{"formula": "CdBr2 (cadmium(II) bromide)", "case": "sheet", "xc": "PBEsol", "electron affinity (EA) [eV]": 3.84}
{"formula": "ordered Hf0.75Ti0.25S2", "case": "sheet, under an in-plane biaxial strain of -1.5%", "xc": "r2SCAN", "electron affinity (EA) [eV]": 5.62}
{"formula": "ordered SnSe0.5Te0.5", "case": "sheet", "xc": "sX-LDA", "electron affinity (EA) [eV]": 3.57}
{"formula": "C3NH5Cl", "case": "sheet", "xc": "mBEEF", "electron affinity (EA) [eV]": 2.67}
{"formula": "Hg6TeS3Se2", "case": "sheet", "xc": "SCAN", "remark": "doubtful", "electron affinity (EA) [eV]": 4.93}
{"formula": "InS (indium(II) sulfide)", "case": "sheet", "xc": "LDA", "electron affinity (EA) [eV]": 4.63}
{"formula": "SnMgSSe", "case": "sheet, under an in-plane biaxial strain of +2.25%", "xc": "WC", "remark": "doubtful", "electron affinity (EA) [eV]": 4.54}
{"formula": "PbI2", "case": "sheet, +1% biaxial strain in its plane", "xc": "PBEsol", "electron affinity (EA) [eV]": 3.96}
{"formula": "InSe", "case": "sheet", "xc": "LDA", "electron affinity (EA) [eV]": 4.52}
{"formula": "TiSn3Se8", "case": "sheet", "xc": "r2SCAN+D3(BJ)", "electron affinity (EA) [eV]": 5.86}
{"formula": "Hf3TeSeS4", "case": "sheet", "xc": "r2SCAN", "electron affinity (EA) [eV]": 4.91}
{"formula": "Cs2O", "case": "sheet", "xc": "r2SCAN+rVV10", "electron affinity (EA) [eV]": 0.92}